First-principles data

Crystal, Space group, Case, Theory, Remark, Result
ZrSi2CGe2, Imm2, -, PBEsol, -, lowest optical phonon frequency at Γ (imaginary shown as negative) 41.68 cm-1
Nb4SiCN2, Pmm2, -, PBEsol, -, lowest optical phonon frequency at Γ (imaginary shown as negative) 102.1 cm-1
δ′-niobium(III) nitride, -, "+1% (11-20) biaxial strain, out-of-plane dimension fixed", HSE06, -, lowest optical phonon frequency at Γ (imaginary shown as negative) 171.1 cm-1
NbVO5, Ama2, "+3.6% (001) biaxial strain, out-of-plane dimension fixed", r2SCAN, -, lowest optical phonon frequency at Γ (imaginary shown as negative) 93.11 cm-1; mean clamped-ion dielectric constant 3.356; directionally averaged long-wavelength refractive index 1.832
SrRhGa, P4/nmm, -, PBEsol, -, lowest optical phonon frequency at Γ (imaginary shown as negative) 93.21 cm-1
Zn2GeSiSb3P, P1, -, PET-OMAD-S (machine-learned potential), -, lowest optical phonon frequency at Γ (imaginary shown as negative) 57.32 cm-1
AlScGe2O7, C2, -, PBEsol, -, lowest optical phonon frequency at Γ (imaginary shown as negative) 28.60 cm-1; mean clamped-ion dielectric constant 3.773; directionally averaged long-wavelength refractive index 1.942
SrSiSO6, P312, -, r2SCAN, -, lowest optical phonon frequency at Γ (imaginary shown as negative) 134.6 cm-1; mean clamped-ion dielectric constant 3.037; directionally averaged long-wavelength refractive index 1.743; optical anisotropy Δn (ne − no) -0.061
BaZnF5, C2/c, -, PBEsol, -, lowest optical phonon frequency at Γ (imaginary shown as negative) 20.64 cm-1
brownmillerite-type Sr2In2O5, -, -1% strain applied along the [001] axis, r2SCAN, -, lowest optical phonon frequency at Γ (imaginary shown as negative) 74.04 cm-1; mean clamped-ion dielectric constant 3.858; directionally averaged long-wavelength refractive index 1.964
Na3HF2, P-3m1, -, LDA, -, lowest optical phonon frequency at Γ (imaginary shown as negative) 126.7 cm-1
CdZnSSe, P3m1, -1.6% biaxial strain in the (0001) plane, PBEsol, -, lowest optical phonon frequency at Γ (imaginary shown as negative) 25.61 cm-1
LaBiO3, R-3, -, PBEsol, -, "lowest optical phonon frequency at Γ (imaginary shown as negative) 97.36 cm-1; lattice thermal conductivity at 300 K, averaged over x, y and z 2.312 W/mK; basal-plane (⊥ c) lattice thermal conductivity at T = 300 K 2.434 W/mK; lattice contribution to the c-axis thermal conductivity at 300 K 2.068 W/mK; lattice thermal conductivity (κxx + κyy + κzz)/3 at 300 K with one isotope per element 2.312 W/mK"
TlHCl, I4/mmm, -, PBEsol, doubtful: two programs disagree under PBEsol, lowest optical phonon frequency at Γ (imaginary shown as negative) -44.83 cm-1; optical anisotropy Δn (ne − no) -0.259
xenon(II) fluoride, I4/mmm, P = 2 GPa, vdW-DF3-opt1, -, lowest optical phonon frequency at Γ (imaginary shown as negative) 151.6 cm-1
Al6P2AsSb3, P3m1, -, PBEsol, -, lowest optical phonon frequency at Γ (imaginary shown as negative) 35.45 cm-1
CuSn2, Fm-3m, -, HISS, -, lowest optical phonon frequency at Γ (imaginary shown as negative) 107.6 cm-1
cadmium aluminum sulfide, R-3m, lattice fixed to that of MgAl2S4, rVV10, -, lowest optical phonon frequency at Γ (imaginary shown as negative) 49.95 cm-1
Ra2SrS3, Immm, -, HSE06, -, lowest optical phonon frequency at Γ (imaginary shown as negative) 58.21 cm-1
MnCo4Cd2In, Pmmm, lattice fixed to that of MnCo4Al2In, PBEsol, -, lowest optical phonon frequency at Γ (imaginary shown as negative) 56.24 cm-1
In2Al2As3Bi, R3m, -, PBEsol, -, lowest optical phonon frequency at Γ (imaginary shown as negative) 18.84 cm-1
Ti3O, R-3c, -, PET-MAD-S 1.6 (machine-learned potential), -, lowest optical phonon frequency at Γ (imaginary shown as negative) 118.2 cm-1
Mg2PtO4, Cmmm, -, SG4, -, lowest optical phonon frequency at Γ (imaginary shown as negative) 153.7 cm-1
SrLi4P2, R-3m, -, PET-MAD-S 1.6 (machine-learned potential), -, lowest optical phonon frequency at Γ (imaginary shown as negative) 119.8 cm-1
TiVTa6, P4/mmm, -, PET-MAD-S 1.6 (machine-learned potential), -, lowest optical phonon frequency at Γ (imaginary shown as negative) 80.70 cm-1
cubic CsO4Cl, -, -, PBEsol, -, lowest optical phonon frequency at Γ (imaginary shown as negative) 45.91 cm-1
Sr2Bi2O2S3, C2/m, -, MACE-MPA-0+D3(BJ) (machine-learned potential), -, lowest optical phonon frequency at Γ (imaginary shown as negative) 55.99 cm-1
Al2B2P3As, P3m1, under +3% shear between [0001] and [11-20], PBEsol, -, lowest optical phonon frequency at Γ (imaginary shown as negative) 56.55 cm-1
BaCuZnSn, R3m, -, HSE03, -, lowest optical phonon frequency at Γ (imaginary shown as negative) 57.48 cm-1
SrCu2SiS4, I-42m, "biaxial ε∥ = +2.4%, (001) plane", HISS, -, lowest optical phonon frequency at Γ (imaginary shown as negative) 46.92 cm-1
CrReNi8, P4/m, -, HSE06, -, lowest optical phonon frequency at Γ (imaginary shown as negative) 137.2 cm-1
Ce4Mn4SiGe3, I4mm, -, MACE-MPA-0 (machine-learned potential), -, lowest optical phonon frequency at Γ (imaginary shown as negative) 72.63 cm-1